First-principles data

We ran harmonic transition-state theory on rev-vdW-DF2 on CH₃OH* dissociating to CH₃* + OH* on Ru(0001) carrying 1.3 preadsorbed (Cp) per square nanometre (simulation cell of 1.59 nm² in the surface plane) (remark: this method missed its lab check on clean surfaces' barriers; a structure isn't fully relaxed; a lower path, on which other bonds change too, may exist) and found that its base-10 logarithm of the forward reaction rate constant in s⁻¹ at 200 °C is -0.8, its base-10 logarithm of the forward reaction rate constant in s⁻¹ at 300 °C is 1.8, its base-10 logarithm of the forward reaction rate constant in s⁻¹ at 400 °C is 3.7, its log10 of the reverse rate constant in s⁻¹ at 300 °C, per site at unit coverages is -7.1 and its decadic logarithm of the reactive sticking coefficient at 300 °C in the absence of blocking by the layer is -8.8.